Simulation summary

Al4PAs2Sb [Pm] by PET-MAD-S 1.6 (machine-learned potential) → Debye temperature from elastic constants 369.4 K